First-principles data

Within DFT-r2SCAN, a neutral Sr vacancy (site 2 of 3) in Sr3CaFe4O12 in P4/mmm (40-atom cell) is found to have a density of electronic states g(E) within roughly 0.4 eV on either side of the Fermi level of 0.191 states/eV per atom, a spin polarization near E$_F$ of -9.27 % and a largest atomic spin magnetic moment of 3.145 Bohr magnetons.

Within DFT-HSE06, Ti$_3$RuPd$_4$ in P4/mmm is found to have a density of electronic states g(E) within roughly 0.4 eV on either side of the Fermi level of 0.340 states/eV per atom.

Within r²SCAN+D3(BJ), In$_\text{Nb}$ in 2H-NbS$_2$ (site fraction 1/8) is found to have a density of electronic states g(E) within roughly 0.4 eV on either side of the Fermi level of 0.516 states/eV per atom.

Ti$_\text{Pt}$ (next to 6 Te) in mitrofanovite Pt$_3$Te$_4$ (site fraction 1/12) was studied in DFT-PBEsol, where its density of electronic states g(E) within roughly 0.4 eV on either side of the Fermi level equals 0.441 states/eV per atom, its spin polarization near E$_F$ equals 4.70 %, its total spin magnetic moment of the cell equals 0.303 Bohr magnetons and its largest atomic spin magnetic moment equals 0.267 Bohr magnetons.

Within r²SCAN+SOC, a neutral Cu vacancy (4-fold site) in La2Cu3Ga4Al in P-4m2 (30-atom cell) is found to have a density of electronic states g(E) within roughly 0.4 eV on either side of the Fermi level of 0.446 states/eV per atom.

Cu$_\text{Ni}$ (site 3 of 4) in Fe$_3$CoNi$_4$ in R3m (doped with 6.25% copper) was studied in DFT-r2SCAN, where its density of electronic states g(E) within roughly 0.4 eV on either side of the Fermi level equals 0.859 states/eV per atom, its spin polarization near E$_F$ equals -69.24 %, its total spin magnetic moment of the cell equals 49.66 Bohr magnetons and its largest atomic spin magnetic moment equals 2.798 Bohr magnetons.

Hf$_\text{Zr}$ (next to 4 Al, 4 Pd and 4 Zr) in Zr$_3$Pd$_2$Al in P4/mmm (site fraction 1/12) was studied in r²SCAN+SOC, where its density of electronic states g(E) within roughly 0.4 eV on either side of the Fermi level equals 0.855 states/eV per atom.

Within DFT-PBEsol, BaTiP$_2$ in P4/nmm is found to have a density of electronic states g(E) within roughly 0.4 eV on either side of the Fermi level of 0.178 states/eV per atom.

V$_\text{N}^{0}$ (next to 2 Ru) in La$_2$RuN$_3$ in Immm (30-atom simulation cell) was studied in DFT-r2SCAN, where its density of electronic states g(E) within roughly 0.4 eV on either side of the Fermi level equals 0.520 states/eV per atom.

Within AM05, Nb$_\text{Sc}$ in Sc$_2$PdCu$_2$ in P4/mbm (site fraction 1/12) is found to have a density of electronic states g(E) within roughly 0.4 eV on either side of the Fermi level of 0.787 states/eV per atom.

Ga$_\text{Sn}$ (next to 6 Ag and 6 Sn) in Au$_2$Ag$_7$Sn$_3$ in Amm2 (site fraction 1/9) was studied in DFT-r2SCAN, where its density of electronic states g(E) within roughly 0.4 eV on either side of the Fermi level equals 0.287 states/eV per atom.

Within DFT-PBEsol, Zn$_\text{Ca}^{0}$ in Ca$_2$Ir$_4$ZnGa$_3$ in P$\bar{4}$m2 (30-atom simulation cell) is found to have a density of electronic states g(E) within roughly 0.4 eV on either side of the Fermi level of 0.437 states/eV per atom.

Cu$_\text{Zn}$ in Pd$_5$Zn$_2$Si in Pbam (site fraction 1/8) was studied in DFT-PBEsol, where its density of electronic states g(E) within roughly 0.4 eV on either side of the Fermi level equals 0.280 states/eV per atom.

VNbMo$_2$O$_{10}$ in P4mm was studied in rMS-RPBEl, where its density of electronic states g(E) within roughly 0.4 eV on either side of the Fermi level equals 0.255 states/eV per atom, its spin polarization near E$_F$ equals -10.36 % and its largest atomic spin magnetic moment equals 0.839 Bohr magnetons.

A neutral Sc vacancy (12-fold site) in Sc6RuP2 in P31m (27-atom cell) was studied in r²SCAN+D3(BJ)-ATM, where its density of electronic states g(E) within roughly 0.4 eV on either side of the Fermi level equals 0.824 states/eV per atom.

Within DFT-r2SCAN, Pd$_3$Au$_2$Al in C2/m is found to have a density of electronic states g(E) within roughly 0.4 eV on either side of the Fermi level of 0.274 states/eV per atom.